DFT results

| Crystal | System | Theory | Remark | Initial-state Al 2p core-level binding energy shift relative to the pristine crystal for an atom 2.2 Å from the defect center [eV] | Initial-state Al 2p core-level binding energy shift relative to the pristine crystal for an atom 2.4 Å from the defect center [eV] | Initial-state contribution to the Al 2p XPS binding-energy shift from the pristine crystal, averaged over 2 atoms 2.7 Å from the defect centre [eV] | Initial-state Al 2p core-level binding energy shift relative to the pristine crystal for an atom 2.8 Å from the defect center [eV] | Initial-state Al 2p core-level binding energy shift relative to the pristine crystal for an atom 2.9 Å from the defect center [eV] | Initial-state Al 2p core-level binding energy shift relative to the pristine crystal for an atom 3.0 Å from the defect center [eV] |
|---|---|---|---|---|---|---|---|---|---|
| α-aluminium oxide | Ir$_\text{i}$ defect, charge state +1 | r2SCAN | such values missed their lab check, which had only other elements | 0.02 | 0.67 | 0.45 | 0.41 | 0.49 | 0.52 |